First-principles data

compound, symmetry, functional, result
AgCuHgPbSe4, I-4, PET-OMAD-S (machine-learned potential), elastic stiffness constant C44 21.41 GPa; Poisson's ratio (Voigt–Reuss–Hill average) 0.380; polycrystalline P-wave velocity 3.160 km s⁻¹; polycrystalline shear wave velocity 1.391 km s⁻¹; ΘD (elastic) 157.0 K
monoclinic WHf, P21/m, LDA, DOS within ~0.2 eV of EF 0.957 states/eV per atom; average Fermi velocity 3.920 10⁵ m/s
tetragonal AlZn2CuSe4, I-42m, TPSSh, calculated lowest direct band-gap energy E_dir 1.891 eV
cubic V2RbCsN4, F-43m, r²SCAN, formation energy from the elements -0.96 eV per atom